First-principles data

1. BiKMg (space group P4/nmm, tetragonal): r2SCAN formation energy from the elements -0.61 eV/atom
2. CCo3CrNd (space group P6/mmm, hexagonal): PBE (remark: 4f levels left out) calculated k-mesh bandgap (can be wider than the actual bandgap, values under 0.1 eV given as 0) 0.00 eV
3. W (space group Im-3m): rSCAN DOS within ~0.2 eV of E_F 0.402 states/eV per atom, ⟨v_F⟩ 8.707 10⁵ m/s
4. NbS2Se2W, 2D sheet: PBEsol workfunction 5.67 eV
5. Ag3Cu3Sn2 (space group Pm, monoclinic): r2SCAN minimum first-shell distance around Sn 2.697 Å, longest center-to-vertex distance in the Sn coordination polyhedron 3.098 Å
6. GaAlP2 (space group Ima2): PBEsol V/N 20.3 A^3/atom
7. HfO8Si2Sn (space group Cm, monoclinic): MACE-MPA-0 (machine-learned potential) V/N 10.3 A^3/atom
8. Fe2Ni2N (space group P4/mmm), +2.4% biaxial strain in the (001) plane: PBE V/N 11.1 A^3/atom
9. Al2SeS (space group R3m): PBE+D3 electron band mass 0.49 m₀
10. Cs2Te (space group Fdd2, orthorhombic): PBE (remark: doubtful: it includes the strain energy of another functional's geometry) energy relative to the P63/mmc phase 9.07 meV/atom
11. Ag5CuSn2 (space group Pmm2, orthorhombic): PBE DOS within ~0.2 eV of E_F 0.288 states/eV per atom
12. Co2GeNi6Si3 (space group P3m1, trigonal), under 15 GPa pressure: PBEsol ΔV/V -5.662 %
13. Cd2Li2NSb (space group R3m, rhombohedral): PET-OMat-S (machine-learned potential) formation energy from the elements -0.06 eV/atom
14. cubic perovskite HfO3Sr, +1.6% uniaxial deformation along [110], cell otherwise fixed: PBE calculated E_gap 3.65 eV; vs measured: unstrained HfO3Sr (cubic perovskite, Pm-3m): band gap = 6.1 eV
15. ordered SnS1.75Se0.25 (space group Pm, monoclinic), +1.5% uniaxial strain parallel to [100]: SevenNet-l3i5+D3(BJ) (machine-learned potential) strain-induced change in total energy 1.482 meV/atom, uniaxial tensile stress (negative in compression) 1.345 GPa
16. O9PbSr3Zr2 (space group P4/mmm, tetragonal): SevenNet-l3i5 (machine-learned potential) V/N 15.1 A^3/atom